DFT results

wurtzite AlP (P63mc); hybrid DFT (HSE06); calculated band gap 2.70 eV [measured: AlP (F-43m): band gap = 2.45 eV (300 K)]
RbLiS (P4/nmm); PBE0@PBE; calculated band gap 4.69 eV
Cd2GeSiAs4 (I-4); hybrid DFT (HSE06); calculated band gap 0.96 eV
ZnPbF6 (R-3), +2% axial strain in the [1-100] direction; hybrid DFT (HSE06); calculated band gap 4.14 eV